When a neutral missing Al atom (VAl) in GaAlSb$_2$ in I$\bar{4}$2d, no. 122 (Al-rich) is calculated with r2SCAN+rVV10, the defect formation energy is 2.7 eV.